Computed values

According to DFT (LDA), rock-salt-structured MgO with Mg-site Zn substitution (2 in 16 f.u.) (one special quasirandom structure, stress-free) (remark: not checked against measurements) has an energy relative to 0.875 rock-salt MgO + 0.125 wurtzite ZnO of 21.8 meV per formula unit.
According to r2SCAN ΔSCF on r2SCAN+rVV10 geometries, a C atom (bonded to 3 H and N; C-N 1.43 Å) of intact adsorbed W(NtBu)2(NMe2)2 on pristine C54 TiSi2(001) (surface coverage 0.64 nm⁻²) (remark: its lab check passed, but had no case like this; the thin slab distorts; the surface is metastable, as it has a lower form; partly dissociated, with a bond stretched by over 18%; a bond of the surface opens) has a core-level C 1s binding energy (from the Fermi level, calibrated to one measured line) of 285.57 eV.
According to HSE06 ΔSCF, a Si atom (bonded to 4 Si at 2.36 to 2.42 Å; 2.4 Å from the defect's centre; 1.5 Å into the Si from the interface) at a Si vacancy (charge -1; spin moment 1 μB; 0.9 Å into the Si from the interface) in a stack of SiO2 on Si(111) (remark: atoms' shifts narrowly missed their lab check; one small model of the interface; the mean of any spin-split line; the carrier is trapped on other atoms nearby; the frozen core made Si's shifts 12% too large in test molecules) has a core-level Si 2p binding-energy shift (relative to the mean line inside the Si without the defect) of -0.50 eV.
According to HSE06 on r2SCAN geometries, a Zn atom (bonded to 4 O; 2.96 Å from the defect) at interstitial H (charge -1; as H on metal; nearest metals Zn at 1.7 Å, Zn at 1.8 Å, Zn at 2.9 Å, Zn at 3.0 Å and Ga at 3.1 Å) in amorphous gallium-zinc oxide (1:5 Ga:Zn) (remark: such values missed their lab check; a learned potential made the glass; usually not the lowest form at this charge) has a quadrupole coupling C_Q of ⁶⁷Zn of 20.9 MHz.